With GGA-PBEsol, we obtain for the RP-type layered perovskite Sr₅Ti₄O₁₃ (stress-free, space group Ccc2) (remark: this method missed its lab check) a calculated band gap of 1.8 eV.